Task: estimate the r2SCAN+rVV10 result for MnKHO [I212121].
Answer: computed energy gap 2.00 eV

Task: estimate the HSE06 result for ordered KSn0.5Ge0.5F3 [R3].
Answer: computed energy gap 4.81 eV

Q: What does PBE give for B7O9F3 [C2]?
A: The computed energy gap is 6.52 eV.

Q: What does DD-r2SCANH with spin-orbit coupling give for cubic KSbF6?
A: The computed energy gap is 12.33 eV.